First-principles data

Hf2InB (space group R-3m) / r²SCAN / Hf 5d partial density of states at the Fermi level per eV per Hf atom: 0.54 / In 5s partial density of states at the Fermi level per eV per In atom: 0.034 / In 5p partial density of states at the Fermi level per eV per In atom: 0.39 / B 2p partial density of states at the Fermi level per eV per B atom: 0.15
TiV2Te6 (space group P-1) / r2SCAN+rVV10 / Ti 3d partial density of states at the Fermi level per eV per Ti atom: 0.31 / V 3d partial density of states at the Fermi level per eV per V atom: 0.71 / Te 5s partial density of states at the Fermi level per eV per Te atom: 0.003 / Te 5p partial density of states at the Fermi level per eV per Te atom: 0.17
GaSn$_{4}$Te$_{5}$ (space group #71) / r2SCAN+rVV10 / Ga 4s partial density of states at the Fermi level per eV per Ga atom: 0.43 / Ga 4p partial density of states at the Fermi level per eV per Ga atom: 0.11 / Sn 5s partial density of states at the Fermi level per eV per Sn atom: 0.12 / Sn 5p partial density of states at the Fermi level per eV per Sn atom: 0.15 / Te 5s partial density of states at the Fermi level per eV per Te atom: 0.018 / Te 5p partial density of states at the Fermi level per eV per Te atom: 0.32
Cs$_{4}$Pa$_{3}$Si$_{4}$O$_{17}$ (space group #12) / r²SCAN / Pa 6d partial density of states at the Fermi level per eV per Pa atom: 0.003 / Pa 5f partial density of states at the Fermi level per eV per Pa atom: 3.69 / Si 3p partial density of states at the Fermi level per eV per Si atom: 0.001 / O 2p partial density of states at the Fermi level per eV per O atom: 0.001
Zr$_{2}$FeCu (space group #123) / r²SCAN / Zr 4d partial density of states at the Fermi level per eV per Zr atom: 0.85 / Fe 3d partial density of states at the Fermi level per eV per Fe atom: 0.72 / Cu 3d partial density of states at the Fermi level per eV per Cu atom: 0.20
Sc$_{4}$RuIr$_{2}$ (space group #166) / r²SCAN / Sc 3d partial density of states at the Fermi level per eV per Sc atom: 0.56 / Ru 4d partial density of states at the Fermi level per eV per Ru atom: 0.23 / Ir 5d partial density of states at the Fermi level per eV per Ir atom: 0.085
La$_{2}$AuZn$_{3}$Al$_{4}$ (space group #115) / r²SCAN / La 5d partial density of states at the Fermi level per eV per La atom: 0.68 / La 4f partial density of states at the Fermi level per eV per La atom: 0.071 / Au 5d partial density of states at the Fermi level per eV per Au atom: 0.091 / Zn 3d partial density of states at the Fermi level per eV per Zn atom: 0.012 / Al 3p partial density of states at the Fermi level per eV per Al atom: 0.29
BaPd$_{6}$In$_{6}$ (space group #71) / r²SCAN / Ba 5d partial density of states at the Fermi level per eV per Ba atom: 0.62 / Pd 4d partial density of states at the Fermi level per eV per Pd atom: 0.30 / In 5s partial density of states at the Fermi level per eV per In atom: 0.064 / In 5p partial density of states at the Fermi level per eV per In atom: 0.49
Ca$_{2}$IrPtGe$_{4}$ (space group #38) / r²SCAN / Ca 3d partial density of states at the Fermi level per eV per Ca atom: 0.24 / Ir 5d partial density of states at the Fermi level per eV per Ir atom: 0.45 / Pt 5d partial density of states at the Fermi level per eV per Pt atom: 0.21 / Ge 4s partial density of states at the Fermi level per eV per Ge atom: 0.068 / Ge 4p partial density of states at the Fermi level per eV per Ge atom: 0.30
PdAu5Zn8 (space group I-4) / r²SCAN / Pd 4d partial density of states at the Fermi level per eV per Pd atom: 0.15 / Au 5d partial density of states at the Fermi level per eV per Au atom: 0.056 / Zn 3d partial density of states at the Fermi level per eV per Zn atom: 0.008
Ba$_{2}$Ga$_{3}$Si (space group #69) / r²SCAN / Ba 5d partial density of states at the Fermi level per eV per Ba atom: 0.56 / Ga 4s partial density of states at the Fermi level per eV per Ga atom: 0.005 / Ga 4p partial density of states at the Fermi level per eV per Ga atom: 0.31 / Si 3p partial density of states at the Fermi level per eV per Si atom: 0.24
CaIrIn$_{4}$ (space group #51) / r²SCAN / Ca 3d partial density of states at the Fermi level per eV per Ca atom: 0.17 / Ir 5d partial density of states at the Fermi level per eV per Ir atom: 0.21 / In 5s partial density of states at the Fermi level per eV per In atom: 0.025 / In 5p partial density of states at the Fermi level per eV per In atom: 0.18